{"compound": "monoclinic W₂MoS₄Te₂", "space_group": "Cm, #8", "system": "isolated sheet, 1 layer thick", "method": "r2SCAN+D3(BJ)", "cleavage energy [J/m²]": 0.48}
{"compound": "N2S3Cl2", "space_group": "P21", "system": "sheet, 3 layers", "method": "HSE06+D3", "cleavage energy [J/m²]": 0.20}
{"compound": "rhombohedral CrS₂", "space_group": "R3m, #160", "system": "isolated sheet, 1 layer thick", "method": "PET-MAD-S 1.6+D3(BJ) (machine-learned potential)", "cleavage energy [J/m²]": 0.39}
{"compound": "Ca2SCl2", "space_group": "R-3m", "system": "sheet, 3 layers", "method": "HSE06+D3", "cleavage energy [J/m²]": 0.16}
{"compound": "monoclinic ZrSnS₄", "space_group": "Cm, #8", "system": "isolated sheet, 1 layer thick", "method": "rVV10", "cleavage energy [J/m²]": 0.34}
{"compound": "orthorhombic GeS", "system": "isolated sheet, 2 layers thick", "method": "rev-vdW-DF2", "cleavage energy [J/m²]": 0.50}
{"compound": "monoclinic In₇GaSe₅S₃", "space_group": "Pm, #6", "system": "isolated sheet, 2 layers thick", "method": "rVV10", "cleavage energy [J/m²]": 0.33}
{"compound": "rhombohedral Bi₂PoSe₂", "space_group": "R3m, #160", "system": "isolated sheet, 3 layers thick", "method": "r2SCAN+D3(BJ)", "cleavage energy [J/m²]": 0.51}